Simulation summary

Compound; Space group; Method; Result; experimental value
Lu2SCl4; C2/c; an estimate of Ce³⁺'s light (r2SCAN+U ΔSCF and a learned potential's force constants, scaled to measurement); estimated Ce³⁺ 5d–4f photoluminescence (PL) energy 3.03 eV; -
(211)-oriented Nd5NSe4 surface; No. 11; DFT-r2SCAN; work function Φ 2.5 eV; -
germanium monosulfide; No. 86; r2SCAN+rVV10; theoretical E_g 1.2 eV; GeS (phase not stated): band gap 1.65 eV (indirect, bulk)
ScMg2Si2; No. 127; DFT-r2SCAN; "ρ_calc 2.63 g/cm3; decomposition energy ΔE_d (compound minus competing phases) 121 meV/atom; cohesion energy 3.71 eV per atom; D(E_F) 0.26 per eV per atom"; -